Simulation summary

| Formula | Space group | Theory | Remark | Result |
|---|---|---|---|---|
| trigonal KNiAlF₆ | P312 | r2SCAN+rVV10 | the magnetic order is undecided | largest atomic moment 1.72 μB; magnetisation 0.18 T; lead of parallel spins over the best other order 0.0 meV per magnetic atom |
| hexagonal Nb₅Si₃C | P6₃/mcm | DFT-PBE | - | net moment 0.00 μB/atom |
| ZnBe2N2 | R3m | an optimally tuned hybrid with spin-orbit coupling | - | calculated band gap 3.84 eV |
| trigonal Na₂SnN₂ | P3̄m1 | r2SCAN+rVV10 | - | density 3.94 g/cm³; energy above competing phases 217 meV/atom; cohesive energy 3.07 eV/atom; states at Fermi level 0.33 per eV per atom |
| hexagonal VCoB | P6̄2m | DFT-PBE | - | net moment 0.29 μB/atom |
| LaPO4 | P6222 | DFT-PBE | - | net moment 0.00 μB/atom |
| tetragonal scheelite NaIO₄ | - | DFT-PBE | - | bulk modulus 25 GPa |
| cubic MgPt₂Bi | Fm3̄m | DFT (r2SCAN) | - | calculated band gap 0.00 eV |
| hexagonal Tb(OH)₃ | P6₃/m | DFT (r2SCAN) | - | volume 12.7 Å³/atom |
| hexagonal RbMgCl₃ | P6₃/mmc | r2SCAN+rVV10 | - | volume 25.2 Å³/atom |
| cubic GdIr₃ | Pm3̄m | DFT (r2SCAN) | - | shear modulus 105 GPa; Young's modulus 272 GPa |
| MnNi | C2/m | r2SCAN+rVV10 | - | density 7.92 g/cm³; energy above competing phases 282 meV/atom; cohesive energy 4.19 eV/atom; states at Fermi level 0.78 per eV per atom |
| trigonal RbFeIO₆ | P312 | DFT (r2SCAN) | - | calculated band gap 0.93 eV |
| cubic Na₂TcO₄ | Fd3̄m | DFT (r2SCAN) | - | volume 13.2 Å³/atom |
| trigonal KPbIO₆ | P312 | hybrid DFT (HSE06) | - | calculated least direct gap 3.17 eV |
| orthorhombic Ca₃LaSbTe₃ | Pmma | HSE06, on r2SCAN's cells | - | HSE06 gap's slope with pressure -68.3 meV per GPa; slope of the HSE06 band gap with the logarithm of the volume 2.95 eV |